Compound & System & Method & Remark & ¹⁷O NMR quadrupolar coupling parameter C_Q [MHz] & Quadrupolar asymmetry parameter η_Q \\
\hline
low-density a-InGaZnO4 model with ρ = 5.24 g·cm⁻³ & O atom (bonded to 1 In and 2 Zn; 3.84 Å from the defect) at an O vacancy (charge 0; the missing O was bonded to 1 In, 1 Ga and 1 Zn; nearest metals Ga at 1.5 Å, In at 1.9 Å, Zn at 3.0 Å, Zn at 3.4 Å and Zn at 3.7 Å) & r2SCAN & such values missed their lab check; a learned potential made the glass & 5.37 & 0.57 \\